First-principles data

| formula | system | theory | ionization energy [eV] |
|---|---|---|---|
| thortveitite-type As2Mn2O7 | (010) surface, Mn termination above 2 O, from the bulk band edges | HSE06 | 6.88 |